With PBEsol (partly with r2SCAN force constants) + T-matrix and Boltzmann transport, we obtain for copper at an interstitial site (Cu(i)) in c-Si (N_defect = 1e20 cm^-3, charge state +1, free-carrier scattering omitted) (remark: the same calculation in r2SCAN missed its lab check on dopants that give free carriers) a reduction in lattice thermal conductivity at room temperature of 50 % and a Δ(1/κ) at room temperature of 7.5 m K/kW.
With DD-RSH-CAM + a hydrogenic model with r2SCAN's band mass, we obtain for bismuth substituting for germanium (Bi(Ge)) in rhombohedral GeTe (remark: spin-orbit coupling matters here, and is left out; this method missed its lab check) a (1+/0) level relative to the valence band maximum of 0.55 eV and a (1+/0) level's depth below the conduction band minimum of 0.00 eV.
Calculations on a hydroxyl's O at interstitial H (charge -1; with two electrons trapped on metals) in amorphous In-Ga-Zn-O (In:Ga:Zn = 3:1:2) with HSE06 on r2SCAN geometries (remark: such values missed their lab check; a learned potential made the glass; most sites may ionize in a larger cell; some sites aren't minima in HSE06; some sites include a lasting rearrangement of the glass; most sites are probably less stable than at charge +1) yield a mean absolute nuclear quadrupole coupling constant C_Q of oxygen-17 across 20 sites of 5.71 MHz, a min abs(C_Q) of ¹⁷O over 20 sites of 4.28 MHz, a 20-site maximum of the magnitude of C_Q = eQV_zz/h for O-17 of 7.88 MHz, a ¹⁷O C_Q magnitude std. dev. (1σ, 20 sites) of 0.77 MHz, a mean magnitude of the ¹⁷O quadrupolar coupling constant C_Q over the 6 sites coordinated by 2 In and 1 Zn of 5.56 MHz and a mean magnitude of the ¹⁷O quadrupolar coupling constant C_Q over the 3 sites coordinated by 1 In and 1 Ga of 7.07 MHz.
With r2SCAN+rVV10, we obtain for monoclinic (P21/c) HfO2 (clamped to the polar phase's (001) plane at -1% biaxial strain, in its own lowest orientation) a theoretical density of 10.393 g cm⁻³ and an effective polar-mode frequency of 357 cm-1.